PBEsol on HSE06 geometries run on cation-terminated In0.5Ga0.5As(001)/Al2O3 heterostructure, model's 29 Al atoms bonded to four O in the amorphous Al2O3 in a stack (remark: atoms' shifts narrowly missed their lab check; one small model of the interface; the alloy is an ordered stand-in; the frozen core made Al's shifts 12% off in test molecules) finished: mean initial-state Al 2p binding-energy shift (relative to the mean line inside the amorphous Al2O3) = -0.10 eV, lowest initial-state Al 2p binding-energy shift (relative to the mean line inside the amorphous Al2O3) = -0.79 eV, highest initial-state Al 2p binding-energy shift (relative to the mean line inside the amorphous Al2O3) = 0.59 eV
DFT-PBEsol run on O diffusion along the Σ13 (431)[-111] symmetric tilt grain boundary in bcc Mo (remark: the same calculation in r2SCAN missed its lab check) finished: energy of the substitutional O above the most stable state of O there = 0.59 eV, energy of the interstitial O above the most stable state of O there = 0.00 eV
B3LYP-D4/C-PCM run on peracetic acid oxidation of the Si-H bond of Si(OH)F2-H in water, 3 further explicit waters, etchant at 1 mol/L, multistep oxidation (remark: this method missed its lab check) finished: Gibbs energy rise at 25 °C (between the two points that set ωB97M-V's barrier) = 71.2 kJ/mol
DD-PBE0 on HSE06 geometries run on wurtzite ZnO (P63mc), vacancy of Zn next to interstitial H, charge +1, spin 1, about Cs symmetry, nucleus: Zn with 4 O at 1.94 to 2.01 Å, 2.01 Å from the atom with the most spin, mean of 2 alike, the higher in isotropic coupling's size of 2 such (remark: the isotropic part lacks core polarization) finished: isotropic ⁶⁷Zn hyperfine coupling a = -9.58 MHz, axial ⁶⁷Zn hyperfine coupling b (A∥ = a + 2b) = -0.96 MHz
CCSD(T)//ωB97X-D3(BJ) run on the gas-phase dissociative electron attachment e⁻ + SiMe3(OMe) → SiMe2(OMe) + CH3⁻ (remark: not checked against measurements) finished: thermochemical threshold energy at 0 K = 3.93 eV
scalar-relativistic ωB97M-V run on isolated system of one neutral osmium atom and one neutral platinum atom, lowest electronic state found, head-on collision, by centre-of-mass energy (remark: not checked against measurements) finished: distance of closest approach (at 1000 eV) = 0.776 Å, distance of closest approach (at 3000 eV) = 0.587 Å
transition-state theory on rev-vdW-DF2//r²SCAN+rVV10 run on Cu2O(100) slab with 5.6 bridge-bonded OH per nm² (native Cu oxide model), reaction C2H3O2* + H2 → AcOH + H* at a full inhibitor layer of acetic acid (bound by AcOH + OH* → C2H3O2* + H2O; 5.6 per nm²), 1.43 nm² cell, gas at 10 Pa (remark: r2SCAN+rVV10 missed its lab check on layers' densities and losses; a lower path may exist; the reference surface relaxed to a lower form) finished: Arrhenius activation energy of the reaction from the adsorbed state (250 °C) = 0.82 eV, log10 of the rate constant of the reaction from the adsorbed state in s⁻¹ (250 °C) = 2.4, log10 of the reverse rate constant in s⁻¹ (250 °C) = 12.3, log10 of the reaction probability per collision (250 °C) = -11.1
DFT (r2SCAN) run on Zn5Ba (Cmcm), r2SCAN structure, axes c < b < a finished: ballistic conductance per area (across the (001) plane) = 0.444 ×10¹⁵ S/m², ballistic conductance per area (across the (100) plane) = 0.326 ×10¹⁵ S/m², ballistic conductance per area (across the (010) plane) = 0.376 ×10¹⁵ S/m², ballistic conductance per area (across the (110) plane) = 0.356 ×10¹⁵ S/m², ballistic conductance per area (across the (101) plane) = 0.429 ×10¹⁵ S/m², ballistic conductance per area (across the (011) plane) = 0.428 ×10¹⁵ S/m²
r²SCAN+rVV10 run on t-phase HfO2 (P42/nmc) with 6.25% Al (cation-site basis) and 1.56% compensating O vacancies (O-site basis), clamped to the polar phase's (001) plane at -3% biaxial strain, in its own lowest orientation, one quasi-random Hf30Al2O63 cell (remark: the tetragonal cell is distorted, and is tetragonal only on average) finished: density = 10.362 g/cm³, effective polar phonon frequency = 273 cm-1
DFT (r2SCAN) run on silica (P3_121), α-quartz structure, in biaxial tension in (10-10), equal strains in the plane, free along its normal (remark: past the peak, where the crystal may have given way) finished: strain energy (at 23% biaxial strain) = 668.1 meV/atom
DFT-PBEsol run on beta-Si3N4 (P63/m), P on N's site, 6h N site, charge +1, 1 unpaired electron (remark: its small supercell probably lowers the symmetry; rough, as an atom is too loosely held to be harmonic) finished: stretching force constant between P and Si (the 2 nearest Si) = 16.7 eV/Å², stretching force constant between P and Si (the 3rd nearest Si) = 10.5 eV/Å²
r²SCAN+rVV10//rev-vdW-DF2 run on CH3C(C)NCCHN* fragmentation step giving CH3C(C)NC* + HCN* on a CoAl(110) slab with an Al/Co mixed termination (remark: not checked against measurements; the energy of spin polarization is rev-vdW-DF2's; the program warned about an electronic state; the slab's lower magnetic state isn't used) finished: reaction energy (each species adsorbed separately) = -0.60 eV
r²SCAN-D4/SMD//B3LYP-D4 run on H2O2(aq) + Zn(OH)(OZn(OH)(H2O)2)(H2O)2(aq) → Zn(OH)(OOH)(H2O)2(aq) + Zn(OH)2(H2O)2(aq), undissociated molecules at 1 mol/L in pure water, no explicit solvent (remark: checked against only a few measurements) finished: Gibbs energy of reaction at 25 °C = 62.8 kJ/mol
r²SCAN on r²SCAN+rVV10 geometries run on clean Si(100)-p(2×2) with buckled dimers, O atom (bonded to C; O-C 1.18 Å) of intact adsorbed Co(CO)3(NO), coverage 0.85 per nm² finished: Bader charge of O (ground state) = -1.12 e
DFT (r2SCAN) run on Ag substituting for Ru at the Σ5 (310)[001] symmetric tilt grain boundary in RuAl with the CsCl structure, substituting for Ru 0.6 Å from the boundary plane, one solute atom per 0.84 nm² (remark: not checked against measurements) finished: segregation energy from a substitutional site in bulk RuAl (negative if bound) = 0.47 eV
scalar-relativistic r²SCAN run on isolated system of one neutral sodium atom and one neutral phosphorus atom, lowest electronic state found, classical scattering by the repulsive part of the potential, P striking Na at rest, by laboratory energy (remark: not checked against measurements) finished: nuclear stopping cross section (at 235 eV) = 275 eV Å², nuclear stopping cross section (at 704 eV) = 462 eV Å², nuclear stopping cross section (at 2347 eV) = 680 eV Å², nuclear stopping cross section (at 7042 eV) = 805 eV Å²